Computed values

Within HSE06, Ag on Si's site in 3C-SiC (F-43m) (3C polytype, charge 0, spin 3/2, about Td symmetry, nucleus: C with 4 Si at 1.88 to 1.89 Å, 4.78 Å from the atom with the most spin, mean of 12 alike) is found to have a smallest-magnitude principal component of the carbon-13 HFC tensor of 3.50 MHz, an A(¹³C) principal value (second largest in magnitude) of 3.52 MHz, a largest-magnitude principal value of the ¹³C hyperfine tensor of 7.72 MHz and a core spin-polarisation contribution to the ¹³C Fermi contact term of -1.39 MHz.

Within HSE06, a substitutional Mg impurity adjacent to a substitutional Ge impurity in diamond (C) (charge +1, spin 1/2, about Cs symmetry, nucleus: C with 4 C at 1.48 to 1.57 Å, 1.48 Å from the atom with the most spin, mean of 2 alike) is found to have a smallest-magnitude principal component of the carbon-13 HFC tensor of -7.63 MHz, an A(¹³C) principal value (second largest in magnitude) of -15.2 MHz, a largest-magnitude principal value of the ¹³C hyperfine tensor of -16.4 MHz and a core spin-polarisation contribution to the ¹³C Fermi contact term of -1.07 MHz.